First-principles data

gas-phase dissociative ionization e⁻ + c-C5HF7 → C5F7 (SMILES FC1=[C]C(F)(F)C(F)(F)C1(F)F) + H⁺ + 2 e⁻, parent molecule: 1,3,3,4,4,5,5-heptafluorocyclopentene | B2GP-PLYP-D3(BJ)//ωB97X-D3(BJ) (remark: this method's mean absolute error is over its lab check's limit) | thermodynamic threshold energy at 0 K: 18.65 eV
non-crystalline In–Ga–Zn oxide with [In]:[Ga]:[Zn] = 5:1:6, Zn atom (bonded to 4 O; 3.13 Å from the defect) at an O vacancy (charge +2; the missing O was bonded to 3 In and 1 Zn; nearest metals In at 2.4 Å, In at 2.5 Å, Zn at 2.7 Å, In at 2.9 Å and Zn at 3.1 Å) | LAK on r²SCAN geometries (remark: such values missed their lab check; a learned potential made the glass) | ⁶⁷Zn quadrupole coupling constant (C_Q): 16.2 MHz
gas-phase DEA reaction IrHF3 + e⁻ → IrF3⁻ + H | PBE0-D3(BJ)//ωB97X-D3(BJ) (remark: not checked against measurements; a ground state's spin is unsure) | thermodynamic threshold energy at 0 K: -0.39 eV
substrate-free HfO2 film with a thickness of 2 cation layers, cut parallel to the (111) plane of the polar Pca21 crystal, polar axis [001], H2O-covered surfaces (4 H2O/45 Å² each) | LDA on r²SCAN+rVV10 geometries (remark: not checked against measurements; includes the effect of the field from its faces' net charge) | slab energy in excess of the bulk crystal and free H2O at 0 K, divided by the total area of both surfaces: -0.688 J/m2 | energy with respect to the bulk monoclinic (P21/c) phase and isolated H2O at 0 K: -433.9 meV per cation
ScCl2(NCO)⁻(g) → ScCl(NCO)(g) + Cl⁻(g) | ωB97M-V//ωB97X-D3(BJ) (remark: not checked against measurements; unsure, as CCSD(T) disagrees) | dissociation energy (T = 0 K): 3.54 eV
the gas-phase dissociative electron attachment e⁻ + ReO(OMe) → Re(OMe) + O⁻ | PBE0-D3(BJ)//ωB97X-D3(BJ) (remark: not checked against measurements) | thermodynamic threshold energy at 0 K: 5.63 eV
c-boron nitride, Ge_B center, charge +1, defect conc. 1E20 cm-3, w/o free-carrier scattering | HSE06 (partly with r²SCAN force constants) + T-matrix and Boltzmann transport (remark: the same calculation in r2SCAN missed its lab check on dopants that give free carriers; from a small supercell, whose images affect the defect strongly) | lattice thermal conductivity at 300 K with defect scattering from the mass difference only: 379 W/mK
wurtzite ZnO in P63mc, Al on Zn's site next to a vacancy of Zn, charge 0, spin 1/2, about C1 symmetry, nucleus: Al with 4 O at 1.73 to 1.80 Å, part of the defect, 5.26 Å from the atom with the most spin | HSE06 hybrid DFT (remark: the isotropic part lacks core polarization) | ²⁷Al Fermi contact coupling A_iso: -0.17 MHz | ²⁷Al anisotropic hyperfine constant b (A∥ = a + 2b): 0.14 MHz
H-covered Si(001)-2×1, with its top two layers of Ge, reaction H* + H* → H2(g) (recombinative desorption) at the two atoms of one dimer (Ge-H and Ge-H), 2.36 nm² cell | r²SCAN+rVV10 (remark: not checked against measurements; other bonds change too; the surface rearranged as it relaxed) | reaction energy to the separated products: 1.43 eV | energy of reaction to the adsorbed products (desorption not included): 1.37 eV | energy needed to release the adsorbed product into the gas phase: 0.06 eV
the gas-phase dissociative electron attachment e⁻ + BCl2(StBu) → BCl(StBu)⁻ + Cl | r²SCAN-D4//ωB97X-D3(BJ) (remark: not checked against measurements) | thermodynamic threshold energy at 0 K: 3.96 eV
amorphous In-Ga-Zn oxide (In:Ga:Zn = 2:3:1), In atom (neighbours O at 2.08, 2.09, 2.12, 2.14 and 2.24 Å; nearest metal Zn at 3.12 Å; 4.13 Å from the defect) at an O vacancy (charge +1; the missing O was bonded to 1 In and 2 Ga; nearest metals Ga at 1.8 Å, In at 1.9 Å, Ga at 2.8 Å, Ga at 3.2 Å and Ga at 3.6 Å) | LAK on r²SCAN geometries (remark: not checked against measurements; a learned potential made the glass; the isotropic part lacks core polarization; this form is never the stable one in HSE06) | isotropic hyperfine constant A_iso of ¹¹⁵In: -34.1 MHz | ¹¹⁵In HFCC (smallest-magnitude principal component): -33.7 MHz | ¹¹⁵In HFCC (intermediate-magnitude principal component): -34.1 MHz | largest-magnitude principal value of the ¹¹⁵In hyperfine tensor: -34.5 MHz
non-crystalline In–Ga–Zn oxide with [In]:[Ga]:[Zn] = 2:2:1, O atom (bonded to 3 In and 1 Ga at 1.89 to 2.32 Å), quenched, defect-free, sample ID 7 | LAK on r²SCAN geometries (remark: such values missed their lab check; a learned potential made the glass) | C_Q(¹⁷O): -2.75 MHz
prereaction complex for the Si(OH)(OSiH3)2(OSiCl2(CH2CH2CH3)) + HCl channel of the gas-phase SiCl3(CH2CH2CH3) + Si(OH)2(OSiH3)2 reaction, singlet; second reactant: a molecular model of a geminal silanol; surface modeled: silica | PW6B95-D3(BJ)//ωB97X-D3(BJ) (remark: not checked against measurements) | H_rel (298 K, separated reactants as zero): -29.5 kJ/mol
Ga vacancy near the interface of Al2O3 on GaN(0001), interface 1: Ga-polar GaN(0001) against Al2O3, site 6.1 Å into GaN with 4 N neighbours | TASK (remark: one site in one model; the same calculation in HSE06 missed its lab check) | effective U for charge state -1: 0.41 eV | effective U for charge state -2: 0.41 eV
gas-phase reaction B(NMe2)(OH)2 → B(OH)2 + NMe2 | a collision-limit estimate on ωB97M-V//PBE0-D3(BJ) (remark: not checked against measurements) | log10(k∞,max/s⁻¹) at 200 °C: -34.7 | log10(k∞,max/s⁻¹) at 300 °C: -25.3 | log10(k∞,max/s⁻¹) at 400 °C: -18.7
cubic Dy2O3 (dysprosium oxide) in Ia-3, P_i center | HSE06 hybrid DFT (remark: a lower state may be missing; this method missed its lab check) | highest stable charge state: 5 e | lowest stable defect charge state: -3 e
N-substituted O site in an a-Al2O3 stack with W(110) electrodes on both sides and 6.2 more O per square nanometre, site coordinated to 1 Al and 3 W, 1.2 Å from the electrode's surface plane at interface 1, 8.8×10¹³ cm⁻² | DFT (PBEsol) (remark: one site in one model; only its sign was checked against measurements) | ΔSBH for electrons (positive = increase in effective work function): 0.10 eV
the reactant complex of the gas-phase oxidative addition Co(CO)3 + SiH2Cl2 → Co(SiH2Cl)Cl(CO)3, doublet | ωB97X-D3(BJ) | r(Si–Cl) of the scissile bond: 2.08 Å | Mayer bond order (MBO) of the Si–Cl bond cleaved during the reaction: 1.09 | separation of the cobalt and silicon atoms between which the reaction forms a bond: 2.25 Å | MBO of the Co–Si bond that forms in the reaction: 0.77 | separation of the cobalt and chlorine atoms between which the reaction forms a bond: 3.51 Å | MBO of the Co–Cl bond that forms in the reaction: 0.04
gas-phase DEA reaction TaO2(OH) + e⁻ → TaO(OH)⁻ + O | ωB97M-V//ωB97X-D3(BJ) (remark: not checked against measurements) | thermodynamic threshold energy at 0 K: 5.34 eV
an O vacancy with 2 N in place of 2 O beside it near the interface of amorphous SiO2 on amorphous InGaZnO4 (model 2), 2.3 Å into the amorphous InGaZnO4 from interface 1 | HSE06 hybrid DFT (remark: one site in one model; its depth differs with its charge; this method missed its lab check) | Fermi-contact term A_iso for N-14, atom of highest spin density, q = +3: 13.2 MHz
a shorted capacitor of polar (Pca21) Hf0.5Zr0.5O2 (001) between W(110) electrodes, 8 cation planes thick, ordered alloy, bcc W strained to fit the film, abrupt single-domain model, polarization counted from cubic fluorite, with 1/6 O removed for each outermost cation at its top interface, polarized toward the top interface | PBEsol with a finer k-mesh on r²SCAN+rVV10 geometries (remark: the same calculation in HSE06 missed its lab check) | φ_Bn at the interface where P points from the electrode into the film: 1.38 eV | n-type Schottky barrier with polarisation pointing towards the interface: 1.48 eV | hole injection barrier at the electrode from which the polarization points away: 2.67 eV | hole Schottky barrier height with polarization pointing toward the interface: 2.57 eV
thermal ALD of NiSi2 on Si-terminated NiSi2(111) from Ni(CO)4, then Si2H6, doses: 10 Pa for 2 s then 100 Pa for 10 s, with 5 s purges | a mean-field microkinetic model on optB88-vdW//rev-vdW-DF2 (worse than guessing on published processes) (remark: this model missed its lab check; growth from the precursor alone may be false; the model has no sink for the precursor's carbon, so any that stays limits growth; unlimited, CVD-like growth from an endless supply of gas) | net Ni growth per cycle at 300 °C: 4.4 atoms/nm² | net Si growth per cycle at 300 °C: 8.8 atoms/nm² | net Ni growth per cycle at 400 °C: 5.8 atoms/nm² | net Si growth per cycle at 400 °C: 12 atoms/nm²
4-atom Al cluster on the Rh(111) surface, no reaction with the surface | DFT (PBEsol) (remark: the same calculation in r2SCAN+rVV10 missed its lab check; a larger cell may hold a lower, longer shape) | energy of the heaped or upright form less the flat-lying form: 1.79 eV
the gas-phase dissociative ionization e⁻ + MnCl(CO)5 → Mn(CO)5⁺ + Cl + 2 e⁻ | B2GP-PLYP-D3(BJ)//ωB97X-D3(BJ) (remark: not checked against measurements) | thermodynamic threshold energy at 0 K: 10.97 eV